DFT results

Compound; System; Method; Remark; ΔE_TS (vs. separated reactants) [eV]; Activation barrier relative to the adsorbed state [eV]; ΔE_TS, inhibited minus uninhibited surface, each at its best site [eV]
amorphous HfO2 film surface with an areal OH density of 6.7/nm²; "reaction O-H* + Hf(NO3)4 → O-Hf(NO3)3* + HNO3 at a full inhibitor layer of butanethiol (bound by BuSH + OH* → C4H9S* + H2O; 3.3 per nm²), less one molecule per cell,, 1.19 nm² cell"; r2SCAN+rVV10; "not checked against measurements; a higher saddle may lie on the way; an unconfirmed saddle; one patch of a glass that a learned potential made"; -1.30; 0.44; 0.27